First-principles data

aqueous-phase [GaF₂(OH)(H₂O)₃], six-coordinate octahedral, total spin 0 by B3LYP-D4/C-PCM with no outer waters -> Ga–F bond length 1.866 Å, gallium–hydroxide bond length 1.869 Å, minimum Ga–O(H2O) bond distance 2.109 Å, maximum Ga–O(water) bond length 2.192 Å